First-principles data

Formula & Symmetry & Theory & Result & measured \\
\hline
trigonal MoAuK$_2$F$_6$ & P$\bar{3}$m1, No. 164 & r²SCAN+U & largest atomic moment 1.71 μB; magnetisation 0.00 T; lead of parallel spins over the best other order -1 meV per magnetic atom & - \\
calcite-type CoCO$_3$ & - & r²SCAN+rVV10 & largest altermagnetic splitting 0.13 eV; lead of the best altermagnetic order over the best other 4.6 meV per magnetic atom & - \\
LiMoO2 & R-3m & r²SCAN+U & density 5.53 g/cm³; energy above competing phases -38 meV/atom & - \\
monoclinic SiS$_2$ & P2$_1$/c, No. 14 & HSE06+D3 & calculated least direct gap 4.13 eV; density 2.33 g/cm³; energy above competing phases -471 meV/atom & SiS2 (Ibam): density = 2020 kg/m³ (298 K) \\